Simulation summary

Compound; Space group; Method; Mean atomic volume [Å³ per atom]
CaLa3H2; R3m; r²SCAN; 29.2
H2KNbO4; Ama2; r²SCAN; 10.9